At the r2SCAN level, hexagonal Sn$_{3}$NiHf$_{5}$ [P6$_{3}$/mcm, #193] shows an avg. Bader charge (Hf) of 1.21 e, an avg. Bader charge (Ni) of -1.46 e and an avg. Bader charge (Sn) of -1.53 e.
At the r2SCAN level, orthorhombic Nb$_{2}$Hf$_{3}$B$_{6}$ [Cmmm, #65] shows an avg. Bader charge (Hf) of 1.56 e, an avg. Bader charge (Nb) of 0.87 e and an avg. Bader charge (B) of -1.07 e.
At the r2SCAN level, orthorhombic AlCo$_{2}$Tb$_{2}$ [Immm, #71] shows an avg. Bader charge (Tb) of 1.31 e, an avg. Bader charge (Co) of -1.44 e and an avg. Bader charge (Al) of 0.26 e.
According to r2SCAN, tetragonal PtPdAgF$_{6}$ [P4$_{2}$nm, #102] has an avg. Bader charge (Ag) of 0.87 e, an avg. Bader charge (Pd) of 1.00 e, an avg. Bader charge (Pt) of 1.87 e and an avg. Bader charge (F) of -0.62 e.
According to r2SCAN, Mg2NiZn2 [C2/c] has an avg. Bader charge (Mg) of 1.55 e, an avg. Bader charge (Ni) of -1.34 e and an avg. Bader charge (Zn) of -0.88 e.
At the r2SCAN level, cubic MnCrTaTi [F$\bar{4}$3m, #216] shows an avg. Bader charge (Ti) of 1.22 e, an avg. Bader charge (Ta) of 0.17 e, an avg. Bader charge (Cr) of -0.41 e and an avg. Bader charge (Mn) of -0.98 e.
At the r2SCAN level, monoclinic Ga$_{4}$Cu$_{2}$Pd$_{3}$ [C2/m, #12] shows an avg. Bader charge (Pd) of -0.59 e, an avg. Bader charge (Cu) of 0.06 e and an avg. Bader charge (Ga) of 0.41 e.
According to r2SCAN, LiTiCoGe [F-43m] has an avg. Bader charge (Li) of 0.82 e, an avg. Bader charge (Ti) of 1.23 e, an avg. Bader charge (Co) of -1.08 e and an avg. Bader charge (Ge) of -0.96 e.
According to r2SCAN+rVV10, monoclinic Pb$_{2}$BaGeCl$_{8}$ [P2/m, #10] has an avg. Bader charge (Ba) of 1.61 e, an avg. Bader charge (Pb) of 1.38 e, an avg. Bader charge (Ge) of 1.23 e and an avg. Bader charge (Cl) of -0.70 e.
At the r2SCAN level, ScZr [C2/m] shows an avg. Bader charge (Sc) of 1.04 e and an avg. Bader charge (Zr) of -1.04 e.
According to r2SCAN, ZrTi2Fe3 [P4/mmm] has an avg. Bader charge (Zr) of 1.19 e, an avg. Bader charge (Ti) of 1.18 e and an avg. Bader charge (Fe) of -1.18 e.
According to r2SCAN, rhombohedral Au$_{9}$Ag$_{2}$Ba [R$\bar{3}$m, #166] has an avg. Bader charge (Ba) of 1.41 e, an avg. Bader charge (Ag) of 0.26 e and an avg. Bader charge (Au) of -0.21 e.